Computed values

Mg2TiO4 (Pbam) by HSE06 -> calculated E_g (direct) 4.24 eV, calculated band gap in the presence of spin-orbit coupling 4.24 eV
ZnTiWO6 (P-31c) by r2SCAN -> calculated E_g (direct) 3.15 eV, calculated band gap in the presence of spin-orbit coupling 3.02 eV
Sc2VMoO6 (R3) by HSE06 -> calculated E_g (direct) 2.59 eV
CH10Cl3MnNO2 (P21/c) by r2SCAN+U+rVV10 -> calculated E_g (direct) 4.74 eV
Na2LaBiO4 (P2/m) by HSE06 -> calculated E_g (direct) 3.25 eV, calculated band gap in the presence of spin-orbit coupling 2.39 eV, calculated direct band gap with SOC 2.88 eV
Cs2ZnSe2 (Ibam) by HSE06 -> calculated E_g (direct) 3.36 eV, calculated band gap in the presence of spin-orbit coupling 3.20 eV
LiDyZrS4 (Imma) by HSE06 (remark: 4f levels left out) -> calculated E_g (direct) 2.01 eV
CuPN2 (I-42d) by HSE06 -> calculated E_g (direct) 3.66 eV, calculated band gap in the presence of spin-orbit coupling 3.28 eV
BaYCl5 (C2/c) by HSE06 -> calculated E_g (direct) 5.60 eV, calculated band gap in the presence of spin-orbit coupling 5.57 eV
FrScF4 (Cmcm) by HSE06 -> calculated E_g (direct) 8.36 eV, calculated band gap in the presence of spin-orbit coupling 7.92 eV, calculated direct band gap with SOC 7.97 eV
MgVF6 (P-1) by GW (G₀W₀@r2SCAN) -> calculated E_g (direct) 4.09 eV, calculated band gap in the presence of spin-orbit coupling 4.03 eV, abs(E_VBM↑ − E_VBM↓) 3.61 eV, magnitude of the conduction-band-edge exchange splitting 0.64 eV, quasiparticle weight at the valence band maximum 0.72, Z_CBM 0.71
C18H10CrO5 (P-1) by r2SCAN+rVV10 -> calculated E_g (direct) 2.16 eV
bodieite (Bi2(SO4)(TeO3)2) by GW (G₀W₀@r2SCAN) -> calculated E_g (direct) 5.64 eV, quasiparticle weight at the valence band maximum 0.77, Z_CBM 0.82, calculated band gap in the presence of spin-orbit coupling 5.17 eV, calculated direct band gap with SOC 5.20 eV
CaMn3O(PO4)3 (P21/m) by HSE06 -> calculated E_g (direct) 2.32 eV
C17H17ClN2O2 (Pc) by r2SCAN+rVV10 -> calculated E_g (direct) 2.31 eV
PmCrWO6 (P-31c) by HSE06 (remark: 4f levels left out) -> calculated E_g (direct) 3.76 eV, calculated band gap in the presence of spin-orbit coupling 3.53 eV
NiRhF6 (P312) by HSE06 -> calculated E_g (direct) 2.06 eV
AlRhF6 (R-3) by r2SCAN -> calculated E_g (direct) 2.49 eV
Ba2Ca3Bi4 (P21/c) by HSE06 -> calculated E_g (direct) 0.82 eV, calculated band gap in the presence of spin-orbit coupling 0.31 eV, calculated direct band gap with SOC 0.44 eV
Pb3Br5Cl (C2/m) by r2SCAN+rVV10 -> calculated E_g (direct) 3.11 eV, calculated band gap in the presence of spin-orbit coupling 2.27 eV
Cs2K(CO3)2 (C2/m) by HSE06 -> calculated E_g (direct) 0.12 eV
Cs5AsSe4Cl2 (Amm2) by HSE06 -> calculated E_g (direct) 2.46 eV, calculated band gap in the presence of spin-orbit coupling 2.44 eV
CrSbS4 (C2/m) by r2SCAN+rVV10 -> calculated E_g (direct) 0.87 eV, calculated band gap in the presence of spin-orbit coupling 0.53 eV
GaAl4Sb5 (Imm2) by HSE06 -> calculated E_g (direct) 1.84 eV, calculated band gap in the presence of spin-orbit coupling 1.37 eV, calculated direct band gap with SOC 1.62 eV; vs observed: Al0.8Ga0.2Sb (alloy, F-43m): band gap = 1.49 eV (300 K, cast ingot, p-type 8.6e17 to 2.8e18 cm-3, optical)
CsIn2CrF6 (Pnnm) by HSE06 -> calculated E_g (direct) 3.76 eV
C11H12ClNO4 (P-1) by HSE06 -> calculated E_g (direct) 3.22 eV, calculated band gap in the presence of spin-orbit coupling 3.20 eV
Li3Sc(BO3)2 (P21/c) by HSE06 -> calculated E_g (direct) 6.74 eV, calculated band gap in the presence of spin-orbit coupling 6.70 eV
PbTe2 (Pnnm) by HSE06 -> calculated E_g (direct) 0.92 eV, calculated band gap in the presence of spin-orbit coupling 0.14 eV, calculated direct band gap with SOC 0.14 eV
NaAg2Cl5 (Cmcm) by HSE06 -> calculated E_g (direct) 1.44 eV
RbEu2Br5 (I4/mcm) by HSE06 -> calculated E_g (direct) 3.27 eV
CsLi2AcSb2 (P-3m1) by HSE06 -> calculated E_g (direct) 1.56 eV, calculated band gap in the presence of spin-orbit coupling 1.02 eV, calculated direct band gap with SOC 1.33 eV
LiCrGe2O6 (C2/c) by HSE06 -> calculated E_g (direct) 4.75 eV